Simulation summary

ωB97M-V/SMD//B3LYP-D4 with 12 explicit outer waters plus a DLPNO-CCSD(T) correction found without them gives the reaction [Bi(H2O)8]³⁺ + Br⁻ ⇌ [BiBr(H2O)7]²⁺ + H2O in aqueous solution (remark: the same calculation in ωB97M-V/SMD missed its lab check; the method's mean absolute error on like measurements is 2.3 log units) a log10 of the stability constant at 25 °C of 2.0.
r²SCAN-D4/SMD//B3LYP-D4 with no outer waters predicts that the aqueous complexation reaction [GeCl(H2O)2]⁺ + Cl⁻ = [GeCl2(H2O)]⁰ + H2O (remark: the same calculation in ωB97M-V/SMD missed its lab check; the method's mean absolute error on like measurements is 10.1 log units) has a log10 of the stability constant at 25 °C of 13.4.
r²SCAN-D4/SMD//B3LYP-D4 with 12 explicit outer waters predicts that the aqueous equilibrium [Ag(C2O4)(H2O)2]⁻ + C2O4²⁻ ⇌ [Ag(C2O4)2(H2O)]³⁻ + H2O (ligand, in any protonation state: oxalate) (remark: the same calculation in ωB97M-V/SMD missed its lab check; the method's mean absolute error on like measurements is 2.9 log units) has a log10 of the stability constant at 25 °C of -1.6.
PBE0-D3(BJ)/SMD//B3LYP-D4 with 12 explicit outer waters gives the complex formation step Co(C2H3O2)2(H2O)4 + C2H3O2⁻ ⇄ Co(C2H3O2)3(H2O)3⁻ + H2O in aqueous medium (ligand, in any protonation state: acetate) (remark: the same calculation in ωB97M-V/SMD missed its lab check; the method's mean absolute error on like measurements is 3.3 log units) a log10 of the stability constant at 25 °C of 1.7.
LC-ωPBE-D3(BJ)/SMD//B3LYP-D4 with no outer waters predicts that the aqueous equilibrium [Pt(C2O4)(H2O)2] + C2O4²⁻ ⇌ [Pt(C2O4)2]²⁻ + 2 H2O (ligand, in any protonation state: oxalate) (remark: the same calculation in ωB97M-V/SMD missed its lab check; the method's mean absolute error on like measurements is 10.4 log units) has a log10 of the stability constant at 25 °C of 18.8.
PBE0-D3(BJ)/SMD//B3LYP-D4 with no outer waters gives the aqueous-phase conversion of [Mo(H2O)6]³⁺ to [Mo(C2H6O7P2)(H2O)4]⁺ by uptake of C2H6O7P2²⁻ and loss of 2 H2O (ligand, in any protonation state: 1-hydroxyethane-1,1-diphosphonate) (remark: the same calculation in ωB97M-V/SMD missed its lab check; the method's mean absolute error on like measurements is 10.0 log units) a log10 of the stability constant at 25 °C of 23.9.
r²SCAN-D4/SMD//B3LYP-D4 with no outer waters gives ligand substitution in water ([Bi(C2O4)(H2O)6]⁺ + C2O4²⁻ ⇄ [Bi(C2O4)2(H2O)3]⁻ + 3 H2O) (ligand, in any protonation state: oxalate) (remark: the same calculation in ωB97M-V/SMD missed its lab check; the method's mean absolute error on like measurements is 10.1 log units) a log10 of the stability constant at 25 °C of 15.4.
r²SCAN-D4/SMD//B3LYP-D4 with 12 explicit outer waters gives the aqueous-phase ligand substitution [Cu(H2O)6]²⁺ + C5HF6O2⁻ → [Cu(C5HF6O2)(H2O)4]⁺ + 2 H2O (ligand, in any protonation state: hexafluoroacetylacetonate) (remark: the same calculation in ωB97M-V/SMD missed its lab check; the method's mean absolute error on like measurements is 2.9 log units) a log10 of the stability constant at 25 °C of 7.2.
PBE0-D3(BJ)/SMD//B3LYP-D4 with 12 explicit outer waters gives the reaction [Rh(NH3)4(H2O)2]³⁺ + NH3 ⇌ [Rh(NH3)5(H2O)]³⁺ + H2O in aqueous solution (remark: the same calculation in ωB97M-V/SMD missed its lab check; the method's mean absolute error on like measurements is 3.3 log units) a log10 of the stability constant at 25 °C of 9.2.
ωB97M-V/C-PCM//B3LYP-D4 with no outer waters predicts that the aqueous-phase conversion of [Mn(H2O)6]³⁺ to [Mn(C2O4)(H2O)4]⁺ by uptake of C2O4²⁻ and loss of 2 H2O (ligand, in any protonation state: oxalate) (remark: the same calculation in ωB97M-V/SMD missed its lab check) has a log10 of the stability constant at 25 °C of 48.1.
PBE0-D3(BJ)/SMD//B3LYP-D4 with 12 explicit outer waters gives the ligand-exchange equilibrium [Rh(H2O)6]³⁺ + C5H7O2⁻ ⇄ [Rh(C5H7O2)(H2O)4]²⁺ + 2 H2O in aqueous medium (ligand, in any protonation state: acetylacetonate) (remark: the same calculation in ωB97M-V/SMD missed its lab check; the method's mean absolute error on like measurements is 3.3 log units) a log10 of the stability constant at 25 °C of 19.0.
ωB97M-V/C-PCM//B3LYP-D4 with no outer waters predicts that the complexation equilibrium [Pt(H2O)4]²⁺ + Br⁻ ⇌ [PtBr(H2O)3]⁺ + H2O in water (remark: the same calculation in ωB97M-V/SMD missed its lab check) has a log10 of the stability constant at 25 °C of 17.2.
r²SCAN-D4/SMD//B3LYP-D4 with 12 explicit outer waters predicts that the complex formation step Ni(H2PO4)2(H2O)4 + H2PO4⁻ ⇄ Ni(H2PO4)3(H2O)3⁻ + H2O in aqueous medium (ligand, in any protonation state: phosphate) (remark: the same calculation in ωB97M-V/SMD missed its lab check; the method's mean absolute error on like measurements is 2.9 log units) has a log10 of the stability constant at 25 °C of 1.2.
LC-ωPBE-D3(BJ)/SMD//B3LYP-D4 with no outer waters gives the aqueous equilibrium [Mn(CH2N5)(H2O)5]⁺ + CH2N5⁻ ⇌ [Mn(CH2N5)2(H2O)4] + H2O (ligand, in any protonation state: 5-aminotetrazolate) (remark: the same calculation in ωB97M-V/SMD missed its lab check; the method's mean absolute error on like measurements is 10.4 log units) a log10 of the stability constant at 25 °C of 4.4.
ωB97M-V/SMD//B3LYP-D4 with 12 explicit outer waters gives [Ru(C2H4NO2)(H2O)4]⁺(aq) + C2H4NO2⁻(aq) ⇌ [Ru(C2H4NO2)2(H2O)2](aq) + 2 H2O (ligand, in any protonation state: glycinate) (remark: this method missed its lab check; the method's mean absolute error on like measurements is 2.5 log units) a log10 of the stability constant at 25 °C of 11.5 and a standard reaction Gibbs energy at 25 °C of -65.6 kJ mol⁻¹.
r²SCAN-D4/SMD//B3LYP-D4 with no outer waters gives the aqueous equilibrium [V(H2O)6]³⁺ + H2PO4⁻ ⇌ [V(H2PO4)(H2O)5]²⁺ + H2O (ligand, in any protonation state: phosphate) (remark: the same calculation in ωB97M-V/SMD missed its lab check; the method's mean absolute error on like measurements is 10.1 log units) a log10 of the stability constant at 25 °C of 12.2.
PBE0-D3(BJ)/SMD//B3LYP-D4 with 12 explicit outer waters predicts that the reaction of aqueous [Cd(H2O)7]2+ with Br- to form [CdBr(H2O)5]+ and 2 H2O (remark: the same calculation in ωB97M-V/SMD missed its lab check; the method's mean absolute error on like measurements is 3.3 log units) has a log10 of the stability constant at 25 °C of 5.0.
DLPNO-CCSD(T)/CBS//B3LYP-D4 plus ωB97M-V/SMD solvation with no outer waters gives the ligand-exchange equilibrium [In(H2O)6]³⁺ + C5H8NO2⁻ ⇄ [In(C5H8NO2)(H2O)4]²⁺ + 2 H2O in aqueous medium (ligand, in any protonation state: L-prolinate) (remark: the same calculation in ωB97M-V/SMD missed its lab check; the method's mean absolute error on like measurements is 9.5 log units) a log10 of the stability constant at 25 °C of 21.0.
LC-ωPBE-D3(BJ)/SMD//B3LYP-D4 with no outer waters predicts that [Pb(C2H4NO2)(H2O)3]⁺(aq) + C2H4NO2⁻(aq) ⇌ [Pb(C2H4NO2)2](aq) + 3 H2O (ligand, in any protonation state: glycinate) (remark: the same calculation in ωB97M-V/SMD missed its lab check; the method's mean absolute error on like measurements is 10.4 log units) has a log10 of the stability constant at 25 °C of 11.6.
DLPNO-CCSD(T)/CBS//B3LYP-D4 plus ωB97M-V/SMD solvation with no outer waters predicts that the ligand substitution [Zn(H2O)6]²⁺ + C4H13N3 ⇄ [Zn(C4H13N3)(H2O)3]²⁺ + 3 H2O in aqueous medium (ligand, in any protonation state: diethylenetriamine) (remark: the same calculation in ωB97M-V/SMD missed its lab check; the method's mean absolute error on like measurements is 9.5 log units) has a log10 of the stability constant at 25 °C of 18.7.
ωB97M-V/SMD//B3LYP-D4 with 12 explicit outer waters gives the displacement of 2 H2O from aqueous [Bi(C2H8NO)(OH)(H2O)5]³⁺ by one C2H7NO to form [Bi(C2H6NO)(C2H8NO)(H2O)4]³⁺ (ligand, in any protonation state: ethanolamine) (remark: this method missed its lab check; the method's mean absolute error on like measurements is 2.5 log units) a log10 of the stability constant at 25 °C of 6.1 and a standard reaction Gibbs energy at 25 °C of -35.0 kJ mol⁻¹.
r²SCAN-D4/SMD//B3LYP-D4 with 12 explicit outer waters predicts that the ligand-exchange equilibrium [Ce(H2O)8]³⁺ + C3H6NO2⁻ ⇄ [Ce(C3H6NO2)(H2O)6]²⁺ + 2 H2O in aqueous medium (ligand, in any protonation state: β-alaninate) (remark: the same calculation in ωB97M-V/SMD missed its lab check; the method's mean absolute error on like measurements is 2.9 log units; Ce's f orbital was held fixed, which can move it by several kJ/mol) has a log10 of the stability constant at 25 °C of 4.1.
PBE0-D3(BJ)/SMD//B3LYP-D4 with 12 explicit outer waters gives Mn(NO3)(H2O)5+ + NO3- = Mn(NO3)2(H2O)4 + H2O (aqueous) (ligand, in any protonation state: nitrate) (remark: the same calculation in ωB97M-V/SMD missed its lab check; the method's mean absolute error on like measurements is 3.3 log units) a log10 of the stability constant at 25 °C of 2.7.
ωB97M-V/C-PCM//B3LYP-D4 with no outer waters predicts that Ga(C2H3O2)2(H2O)4+ + C2H3O2- = Ga(C2H3O2)3(H2O)3 + H2O (aqueous) (ligand, in any protonation state: acetate) (remark: the same calculation in ωB97M-V/SMD missed its lab check) has a log10 of the stability constant at 25 °C of 14.5.
ωB97M-V/SMD//B3LYP-D4 with 12 explicit outer waters predicts that the aqueous-phase conversion of [Mo(H2O)6]³⁺ to [Mo(C4H4O6)(H2O)3]⁺ by uptake of C4H4O6²⁻ and loss of 3 H2O (ligand, in any protonation state: L-tartrate) (remark: this method missed its lab check; the method's mean absolute error on like measurements is 2.5 log units) has a log10 of the stability constant at 25 °C of 7.6 and a standard reaction Gibbs energy at 25 °C of -43.3 kJ mol⁻¹.
PBE0-D3(BJ)/SMD//B3LYP-D4 with 12 explicit outer waters predicts that the aqueous-phase conversion of [Ti(H2O)6]³⁺ to [Ti(C2H6O7P2)(H2O)4]⁺ by uptake of C2H6O7P2²⁻ and loss of 2 H2O (ligand, in any protonation state: 1-hydroxyethane-1,1-diphosphonate) (remark: the same calculation in ωB97M-V/SMD missed its lab check; the method's mean absolute error on like measurements is 3.3 log units) has a log10 of the stability constant at 25 °C of 10.2.
DLPNO-CCSD(T)/CBS//B3LYP-D4 plus ωB97M-V/SMD solvation with no outer waters gives the ligand substitution [Ru(C2H8N2)(H2O)4]²⁺ + C2H8N2 ⇄ [Ru(C2H8N2)2(H2O)2]²⁺ + 2 H2O in aqueous medium (ligand, in any protonation state: ethylenediamine) (remark: the same calculation in ωB97M-V/SMD missed its lab check; the method's mean absolute error on like measurements is 9.5 log units) a log10 of the stability constant at 25 °C of 22.2.
LC-ωPBE-D3(BJ)/SMD//B3LYP-D4 with no outer waters gives [Mn(H2O)6]³⁺ + C2H4NO2⁻ ⇌ [Mn(C2H5NO2)(OH)(H2O)4]²⁺ + H2O in water (ligand, in any protonation state: glycinate) (remark: the same calculation in ωB97M-V/SMD missed its lab check; the method's mean absolute error on like measurements is 10.4 log units) a log10 of the stability constant at 25 °C of 30.8.
LC-ωPBE-D3(BJ)/SMD//B3LYP-D4 with no outer waters gives the aqueous-phase conversion of [Ce(H2O)8]³⁺ to [Ce(C7H3NO4)(H2O)6]⁺ by uptake of C7H3NO4²⁻ and loss of 2 H2O (ligand, in any protonation state: dipicolinate) (remark: the same calculation in ωB97M-V/SMD missed its lab check; the method's mean absolute error on like measurements is 10.4 log units) a log10 of the stability constant at 25 °C of 20.0.
ωB97M-V/SMD//B3LYP-D4 with no outer waters predicts that the ligand-exchange equilibrium [Ga(H2O)6]³⁺ + C5H8NO2⁻ ⇄ [Ga(C5H8NO2)(H2O)4]²⁺ + 2 H2O in aqueous medium (ligand, in any protonation state: L-prolinate) (remark: this method missed its lab check; the method's mean absolute error on like measurements is 9.3 log units) has a log10 of the stability constant at 25 °C of 21.9 and a standard reaction Gibbs energy at 25 °C of -124.8 kJ mol⁻¹.
ωB97M-V/SMD//B3LYP-D4 with 12 explicit outer waters predicts that the reaction of aqueous [Sr(H2O)9]2+ with Br- to form [SrBr(H2O)7]+ and 2 H2O (remark: this method missed its lab check; the method's mean absolute error on like measurements is 2.5 log units) has a log10 of the stability constant at 25 °C of -1.4 and a standard reaction Gibbs energy at 25 °C of 7.9 kJ mol⁻¹.
ωB97M-V/SMD//B3LYP-D4 with 12 explicit outer waters plus a DLPNO-CCSD(T) correction found without them gives the complexation equilibrium [Pt(C3H2O4)(H2O)2](aq) + C3H2O4²⁻(aq) ⇌ [Pt(C3H2O4)2]²⁻(aq) + 2 H2O (ligand, in any protonation state: malonate) (remark: the same calculation in ωB97M-V/SMD missed its lab check; the method's mean absolute error on like measurements is 2.3 log units) a log10 of the stability constant at 25 °C of 7.2.